First-principles data

1. Al/Cl co-substituted tetragonal Hf0.5Zr0.5O2 of space group P42/nmc, with Al on 6.25% of cation sites and Cl on 3.12% of anion sites, no applied stress, one SQS realization with cell contents Hf15Zr15Al2O62Cl2: r²SCAN+rVV10 (remark: the tetragonal cell is distorted, and is tetragonal only on average; the cell is held, and may deform if free) mean Born effective charge of Al 3.06 e, mean Born effective charge of Hf 5.24 e, mean Born effective charge of Zr 5.36 e, mean Born effective charge of O -2.62 e, mean Born effective charge of Cl -1.18 e